Computed values

- clean Si(100)-p(2×2) buckled-dimer surface after addition of 0.8 HCl per nm², recoil ejection of Cl from the surface, 5.064 eV primary knock-on atom Cl in the topmost position, 1 Cl–Si bond to the slab, directed along the normal toward vacuum, 1.18 nm² cell, 0 K, one simulation: r2SCAN molecular dynamics force pulling the Cl back (at 10.14 fs) 2.52 eV/Å, force pulling the Cl back (at 22.36 fs) 2.24 eV/Å, force pulling the Cl back (at 35.56 fs) 1.77 eV/Å, force pulling the Cl back (at 53.16 fs) 1.10 eV/Å, force pulling the Cl back (at 75.16 fs) 0.48 eV/Å